Simulation summary

Compound	Space group	Case	Method	Computed band-gap energy [eV]	observed
trigonal Hg2SnSe2Te	P3m1	at p = 1.5 GPa	PBE	0.00	-
19H-SiC	P3m1	+2.4% biaxial strain in the (0001) plane	PBE	1.83	unstrained SiC (4H): band gap 3.2 eV (approximate value)
orthorhombic CaCo2O4	Cmcm	-0.75% biaxial strain parallel to (001)	r2SCAN	0.79	-
orthorhombic HfZr3O8	Amm2	uniaxial strain ε = +0.75% along [010]	HSE06@PBE	6.12	-